Calculated properties

According to B2GP-PLYP-D3(BJ)//ωB97X-D3(BJ), gaseous CrF5 (name: chromium pentafluoride) (remark: not checked against measurements) has an ionisation energy (vertical) of 11.44 eV, an EA (vertical) of 4.65 eV, an EA_adiab of 5.16 eV and a vertical detachment energy (VDE) of the anion of 5.49 eV. At the r2SCAN with HSE06 band edges level, substitutional P on the O site (P(O)) in HfZrO4 in Cmmm (site 4g, first coordination shell of 1 Hf and 2 Zr, d_avg = 2.10 Å) (remark: a further charge may be stable; this method missed its lab check) shows a highest stable defect charge state of 5 e and a lowest value of q among the stable charge states of -1 e. At the transition-state theory on HSE06-D3(BJ)//r2SCAN+rVV10 level, the reaction O-SiMe2(NMe2)* + H2O → O-SiMe2(OH)* + HNMe2 (co-reactant's ligand exchange; following O-H* + SiMe2(NMe2)2 → O-SiMe2(NMe2)* + HNMe2; the grafted Si is bonded to one O of the surface) on hydroxylated monoclinic-phase HfO2 (-111), OH site density 2.3 per nm² terminal plus 2.3 per nm² bridging (1.31 nm² surface cell) (remark: r2SCAN+rVV10 missed its lab check on barriers; a higher saddle may lie on the way; the barrier may be largely the molecule's release from another site) shows a log₁₀ of the rate of crossing the barrier from the gas, per free site, in s⁻¹, at p = 1 Torr and T = 300 °C of -9.8, a log₁₀ of the rate of crossing the barrier from the gas, per free site, in s⁻¹, at p = 1 Torr and T = 400 °C of -8.2, a log10 of the rate coefficient in s⁻¹ for crossing the barrier out of the adsorbed state at 100 °C of -19.8, a log10 of the rate coefficient in s⁻¹ for crossing the barrier out of the adsorbed state at 200 °C of -13.0, a log10 of the rate coefficient in s⁻¹ for crossing the barrier out of the adsorbed state at 300 °C of -8.6 and a log10 of the rate coefficient in s⁻¹ for crossing the barrier out of the adsorbed state at 400 °C of -5.5. At the RPBE level, regular homopolar Si-Si bond near the Si4O5N2/Si(001) interface (0.1 Å into the amorphous Si4O5N2 from interface 2, total charge 0, reaction: Si-Si + HF → Si-F + H-Si) (remark: one path at one site in one model; the reactants have a lower arrangement; not checked against measurements) shows an energy of the reaction-path starting point relative to the neutral site and HF at infinite separation of 0.68 eV. At the ωB97M-V without VV10//ωB97X-D3(BJ) level, gaseous TiCpMe (name: (cyclopentadienyl)(methyl)titanium) shows an electric dipole moment of 1.79 D. At the RPBE level, Ru5 cluster on Rh(111) (unreacted on the surface) (remark: the same calculation in r2SCAN+rVV10 missed its lab check) shows an energy of the heaped or upright form less the flat-lying form of 0.18 eV. At the ωB97M-V//r2SCAN+rVV10 level, the reaction [C8H18O3P]* + Ru(tmm)(CO)3 → [C8H18O3P]Ru(tmm)(CO)2* + CO (Ru(tmm)(CO)3 = tricarbonyl(trimethylenemethane)ruthenium) at a full inhibitor layer of octylphosphonic acid (bound by OctPO3H2 + OH* → PC8H18O3* + H2O; 0.7 per nm²) on methylated amorphous SiO2 (a model of SiOCH), with 2.8 Si-CH3 and 1.4 OH per nm² (1.45 nm² cell) (remark: not checked against measurements; an unconfirmed saddle; one patch of a glass that a learned potential made; the slab may have a lower form) shows an energy of the transition state with respect to the separated reactants of 1.16 eV and an activation barrier from the adsorbed state of 1.86 eV. At the HSE06 on r2SCAN geometries level, an O atom (bonded to 3 In at 2.13 to 2.18 Å) in amorphous 3:1:2 indium-gallium-zinc oxide (quenched, defect-free, sample ID 2) (remark: such values missed their lab check; a learned potential made the glass) shows a ¹⁷O quadrupolar coupling constant C_Q of 6.32 MHz. According to transition-state theory on rev-vdW-DF2//r2SCAN+rVV10 (no better than guessing on published processes), the initial uptake of bis(ethylbenzene)molybdenum after the inhibitor butanal (100 Pa; a full layer wherever it stays) on pristine TiN(100) against an amorphous SiO2 surface carrying 4.1 OH groups per nm² (p_precursor = 10 Pa) (remark: this method missed its lab check on sticking probabilities; first steps on ideal surfaces, not a film's selectivity; one patch of a glass that a learned potential made; the limits are for a further step that takes 1 s or no time; the slab has a lower form; this approach missed its lab check on selectivity; uptake on SiO2 is rough; uptake on TiN(100) is rough) has a lower bound on log10 of the TiN(100):SiO2 uptake-rate ratio at 150 °C of -50.8, a lower bound on log10 of the TiN(100):SiO2 uptake-rate ratio at 250 °C of -41.1, a lower bound on log10 of the TiN(100):SiO2 uptake-rate ratio at 350 °C of -34.5, an upper bound of the log10 uptake-rate ratio of TiN(100) to SiO2 at 150 °C of -48.5, an upper bound of the log10 uptake-rate ratio of TiN(100) to SiO2 at 250 °C of -36.6 and an upper bound of the log10 uptake-rate ratio of TiN(100) to SiO2 at 350 °C of -28.5. At the hybrid DFT (HSE06) level, BiOCl (monolayer, free-standing), defect: V_O (remark: not checked against measurements) shows an E^f[D^0] with O2(g) as the reservoir of 3.81 eV. According to HSE06 on r2SCAN geometries, a Zn atom (bonded to 5 O at 1.90 to 2.46 Å) in amorphous 4:2:3 indium-gallium-zinc oxide (quenched, defect-free, sample ID 5) (remark: such values missed their lab check; a learned potential made the glass) has a ⁶⁷Zn quadrupole coupling constant (C_Q) of -25.7 MHz. According to HSE06 on r2SCAN geometries, an O atom (bonded to 3 Ga; 3.17 Å from the defect) at an O vacancy holding one H (charge +1; as H on metal; the missing O was bonded to 1 In and 3 Ga; nearest metals Ga at 2.0 Å, In at 2.3 Å, Ga at 2.4 Å, Ga at 2.9 Å and In at 3.6 Å) in amorphous indium-gallium oxide (1:5 In:Ga) (remark: such values missed their lab check; a learned potential made the glass) has a ¹⁷O quadrupolar coupling constant C_Q of 6.75 MHz. At the scalar-relativistic PBE0 level, a single gas-phase pair of neutral Si and Ga atoms (classical trajectories on the repulsive branch of the lowest potential curve found, at the stated c.m. energy) (remark: not checked against measurements) shows a MTCS at 100 eV of 3.07 Å², a MTCS at 300 eV of 1.80 Å², a MTCS at 1000 eV of 0.920 Å² and a MTCS at 3000 eV of 0.426 Å². At the ωB97M-V//ωB97X-D3(BJ) level, the gas-phase dissociation ZrCl2(NEt2) → ZrCl2 + NEt2 (remark: not checked against measurements) shows a BDE at 0 K of 4.08 eV. At the hybrid DFT (HSE06) level, Pd2PbBi in Cm (r2SCAN-optimized geometry with lattice parameters c < a < b) shows a ρ0λ from the directionally averaged conductivity in the constant-mean-free-path approximation of 19.9 ×10⁻¹⁶ Ω m². At the DFT (r2SCAN) level, an isolated 1.05 nm thick (110) slab of RuAl in Pm-3m (5 atomic layers thick, top surface covered by an ordered oxygen overlayer at 7.9 atoms nm⁻²) (remark: this method missed its lab check on elements' work functions; magnetic here, unlike the bulk, perhaps spuriously) shows a work function Φ averaged over both faces of 5.28 eV. According to ωB97X-D3(BJ), the gas-phase TS connecting the reactants HfI4 and C6H5OH with the products Hf(OC6H5)I3 and HI (singlet path; second reactant: a molecular model of a phenolic hydroxyl; surface modeled: an oxidised carbon mask, or a resist) has a breaking Hf–I bond length of 3.06 angstrom, a breaking-bond Hf-I MBO of 0.43, a breaking H–O bond length of 1.44 angstrom, a breaking-bond H-O MBO of 0.18, a d(Hf–O) of the forming bond of 2.01 angstrom and a Mayer bond order of the forming Hf-O bond of 0.80. At the ωB97M-V//r2SCAN+rVV10 level, the ligand transfer O* + Hacac → O-H* + acac*, which hands acac to a top Zn atom (originally bonded to 3 O) on bare wurtzite ZnO(10-10) (1.34 nm² cell) (remark: not checked against measurements) shows an energy of adsorption before the reaction step (negative if bound) of -1.53 eV, an energy of the product relative to the separated reactants of -2.13 eV and a reaction energy (from the separated reactants to the product, in the surface's lowest form found) of -2.51 eV. At the r2SCAN with HSE06 band edges level, a Ti interstitial (Ti(i)) in rhombohedral YOF (under the most favourable growth conditions for the dopant, Δμ_Ti = 0 eV relative to the elemental phase) (remark: a lower state may be missing; not checked against measurements) shows a formation energy at the VBM for charge state +2 of -5.60 eV, a formation energy at the VBM for charge state +1 of -0.70 eV, a formation energy at the VBM for charge state 0 of 4.47 eV and a defect formation energy at mid-gap of 1.04 eV. At the DFT (PBEsol) level, substitutional Zn on the Si site (Zn(Si)) in 4H-SiC (4H phase, Si h-site, charge q = 0, 2 unpaired spins) (remark: rough, as its electronic state depends on the k-points; sensitive to a small gap between the defect's levels) shows a k_stretch(Zn–C) for the nearest C of 5.9 eV/Å², a Zn–C stretching force constant for the 2nd nearest C atom of 4.3 eV/Å², a spring constant for stretching between zinc and the 3rd closest carbon atom of 4.2 eV/Å² and a bond-stretching force constant k between Zn and its 4th closest C atom of 2.8 eV/Å². According to PBE0-D3(BJ)//ωB97X-D3(BJ), SiOCl⁻ formation by electron attachment to gas-phase SiOCl2 with loss of a neutral chlorine atom (remark: not checked against measurements) has a reaction threshold energy from thermochemistry at 0 K of 1.24 eV. According to r2SCAN + SOC + Boltzmann transport with a constant relaxation time, half-Heusler MgPtSb (r2SCAN-relaxed structure) (remark: the same calculation in r2SCAN missed its lab check on Hall coefficients for a constant mean free path) has a normal Hall coefficient at 295 K (low field, negative for n-type conduction) of 2.08 ×10⁻¹⁰ m³/C. At the HSE06 (relaxed in HSE06) + transition-state theory with r2SCAN prefactors level, a V_O+2H complex in a-InGaZnO (In:Ga:Zn = 1:3:6) (mean of the values at the individual sites) (remark: a learned potential made the glass; not checked against measurements) shows a log10 of the per-second rate, lowest barrier, for 2 M–H → M–H + hydroxyl at charge 0 and 100 °C of -1.7, a log10 of the per-second rate, lowest barrier, for 2 M–H → M–H + hydroxyl at charge 0 and 250 °C of 2.5 and a log10 of the per-second rate, lowest barrier, for 2 M–H → M–H + hydroxyl at charge 0 and 400 °C of 4.9. At the r2SCAN+rVV10 level, the band of the O-H stretch of hydrogen-bonded OH bonded to two Al (the higher in wavenumber of 2 such; one mode per cell) at the reacting site after the step O-H* + Hf(OMe)4 → O-Hf(OMe)3* + MeOH on hydroxylated α-Al2O3(0001), with 15.3 bridging OH per nm² (1.4 nm² cell) (remark: not checked against measurements; the product may have lower forms) shows an IR intensity per cell from the dynamic dipole normal to the surface of 250 km/mol. At the r2SCAN+rVV10 on rescaled rev-vdW-DF2 geometries level, a substitutional Sb impurity at a lattice site 3.1 Å beneath the (100) surface of W (remark: the same calculation in rev-vdW-DF2 missed its lab check on pure metals) shows a substitution energy of Sb for W (Sb referenced to gas-phase SbH3 minus 3/2 H2, W to solid W) of 0.66 eV and a segregation energy ΔE_seg referenced to a like site 4.6 Å beneath the surface (negative values favour this site) of -0.50 eV. At the HSE06 on r2SCAN geometries level, a single Ba atom inserted into an amorphous SiN:H network with 20 at.% H (midgap Fermi level) (remark: not checked against measurements; the glass is a bond-switching model; no lower charge was tried) shows a stable charge state q of 0.00 e. According to scalar-relativistic ωB97M-V, an isolated pair of neutral Se and Nb atoms (lowest electronic state found, spin-unrestricted) (remark: unlike r2SCAN's) has a net number of unpaired electrons at 1.2 Å of 1. At the LAK on r2SCAN geometries level, an O atom (bonded to 2 In and 1 Ga at 1.85 to 2.13 Å) in amorphous indium-gallium oxide (1:1 In:Ga) (quenched, defect-free, sample ID 2) (remark: such values missed their lab check; a learned potential made the glass) shows a ¹⁷O quadrupolar coupling constant C_Q of 4.96 MHz. According to DFT (r2SCAN), the F–vacancy complex in Ag in Fm-3m (F adjacent to 12 Ag, relative to the vacancy-free host and F2 gas) (remark: not checked against measurements; it has a very soft mode at the vacancy, so its vibrations are rough) has a ZPE-corrected solution energy of -1.75 eV. At the ωB97M-V//ωB97X-D3(BJ) level, gaseous InMe(OAc) (name: (acetato)(methyl)indium) shows a cation relaxation energy (E_relaxed − E_neutral geometry) of -1.17 eV and an anion relaxation energy (E_relaxed − E_neutral geometry) of -0.45 eV. According to DFT (r2SCAN), an In atom (bonded to 5 O and 1 H; to 5 O without the defect; 2.30 Å from the defect) at interstitial H (charge -1; as H on metal; nearest metals In at 1.8 Å, In at 2.3 Å, Ga at 3.2 Å, Zn at 3.5 Å and Ga at 3.5 Å) in low-density a-InGaZnO4 model with ρ = 5.53 g·cm⁻³ (remark: such values missed their lab check, which had only other elements; a learned potential made the glass; usually not the lowest form at this charge) has an indium-115 quadrupolar coupling C_Q of 257 MHz and a quadrupolar asymmetry parameter ηQ of 0.78. According to r2SCAN-D4//PBE0-D3(BJ), the gas-phase reaction Ga(iPr)3 → GaH(iPr)2 + propene (remark: the same calculation in ωB97M-V missed its lab check) has a HTS − H_reactants at 298 K, single step of 116.5 kJ mol⁻¹.